With RPBE, we obtain for Ru segregated at the Σ5 (210)[001] symmetric tilt grain boundary in bcc Mo (area per solute atom of 0.89 nm²) (remark: the same calculation in r2SCAN missed its lab check) a solute segregation energy to the lowest-energy site from a substitutional site in bulk Mo (negative if bound) of -0.90 eV. Calculations on Re at the coincidence interface of Mo(110) with TiN(001) (one solute atom per 0.84 nm², matched at 12:10 surface cells, rotated by 26.2°, TiN strained by -1.9% and -4.1%) with RPBE (remark: not checked against measurements; an idealized interface, with no sites tried inside the TiN) yield a solute segregation energy to the lowest-energy site from a substitutional site in bulk Mo (negative if bound) of -0.25 eV. Calculations on sulfur segregated at the Mo(110)∥Ru(0001) coincidence interface (substituting on the most open Mo site, one solute atom per 1.05 nm², matched at 15:16 surface cells, rotated by 24.7°, Ru strained by 3% and 0.9%) with r2SCAN (remark: not checked against measurements; an idealized interface, with no sites tried inside the Ru) yield a segregation energy relative to a substitutional site in bulk Mo (negative = favorable segregation) of -1.31 eV. Calculations on aluminum at the coincidence-lattice interface of molybdenum (110) with the tantalum-terminated (0001) face of WC-type TaN (1.05 nm² of interface per solute atom, surface cell ratio 15:14, relative rotation 0.4°, residual TaN strain 1.4% / -0.7%) with r2SCAN (remark: not checked against measurements; an idealized interface, with no sites tried inside the TaN) yield a solute segregation energy to the lowest-energy site from a substitutional site in bulk Mo (negative if bound) of -0.18 eV.